formula; symmetry; system; theory; remark; result
orthorhombic intermetallic Mo3W5; No. 65; on the lattice of Ta3W5; r2SCAN meta-GGA; -; density of states N(E) averaged over approximately EF ± 0.2 eV 0.438 states/eV per atom
tetragonal beryllium cadmium telluride (Be4CdTe5); No. 119; -; HSE06 hybrid DFT; -; computed direct gap Eg,dir 2.557 eV
La4Au3Zn; P4/mmm; at 8 GPa; r2SCAN meta-GGA; -; volume 24.2 Å3/atom
monoclinic TiZrSe4Br4; No. 5; -; HSE06+D3(BJ); -; volume 25.0 Å3/atom
tetragonal Ca4AsTe2Cl; No. 139; -; r2SCAN meta-GGA; -; computed direct gap Eg,dir 1.899 eV
monoclinic NiC2N2SeS; No. 8; -; PBEsol+DMFT; -; "maximum long-time d-shell magnetic moment in the paramagnetic phase 1.750 Bohr magnetons; maximum instantaneous local moment of a d shell 1.835 Bohr magnetons"
monoclinic intermetallic AgSn; No. 10; -; HSE06 hybrid DFT; -; density of states N(E) averaged over approximately EF ± 0.4 eV 0.306 states/eV per atom
monoclinic intermetallic In6BiPt3; No. 8; -; r2SCAN meta-GGA; doubtful: the cells may differ in a second way, such as a distortion that only some of them made, so their differences needn't come from the stated change; "unit-cell parameter a 13.47 angstrom; b 4.623 angstrom; c-axis length 8.049 angstrom; conventional unit cell angle β 105.6 deg"